Crystal & Space group & Functional & Remark & Result \\
\hline
HfNi6Si4 & P-6m2 & r2SCAN meta-GGA & - & calculated bandgap 0.00 eV \\
K3La2ErSe6 & C2/m, #12 & r2SCAN+rVV10 shifted to the HSE06 gap & 4f levels left out & direct absorption edge (α = 1 μm⁻¹) 3.38 eV; calculated E_onset − Eg 0.47 eV; direct absorption edge (α = 10 μm⁻¹) 3.52 eV; coefficient of direct absorption for 589 nm light 0.00 per μm; photovoltaic efficiency limit of a 0.5 μm film from direct optical transitions 1.6 % \\
GdRu4Sn6 & I-42m & r2SCAN meta-GGA & - & Fermi-level density of states g(EF) in the presence of SOC 0.59 per eV per atom \\
LaPd4In6 & P-6m2 & r2SCAN meta-GGA & - & volume-specific absorption cross-section σ_abs/V of a small sphere in H₂O (400–700 nm) 21 μm²/μm³; volume-specific absorption cross-section σ_abs/V of a small sphere in H₂O (700–1350 nm) 3.9 μm²/μm³ \\
δ-lanthanum metaborate & - & r2SCAN meta-GGA & - & slope of Eg versus pressure 42.6 meV/GPa; calculated band gap volume deformation potential -7.81 eV; calculated derivative of the smallest direct gap with respect to ln V -7.81 eV; incompressibility K 183 GPa \\
RuIrPd2 & R3m, #160 & r2SCAN meta-GGA & - & absorptive part ε2 of the interband dielectric function averaged from 800 to 2500 nm 73 \\
Ti2NbIr5 & Pbam, #55 & r2SCAN meta-GGA & - & mean net atomic charge of Ti from Bader analysis 1.59 e; mean net atomic charge of Nb from Bader analysis 1.48 e; mean net atomic charge of Ir from Bader analysis -0.93 e \\
YAu2Sb & I4/mmm, #139 & r2SCAN meta-GGA & - & Y 4d partial density of states at the Fermi level per eV per Y atom 0.47; Au 5d partial density of states at the Fermi level per eV per Au atom 0.063; Sb 5s partial density of states at the Fermi level per eV per Sb atom 0.049; Sb 5p partial density of states at the Fermi level per eV per Sb atom 0.30 \\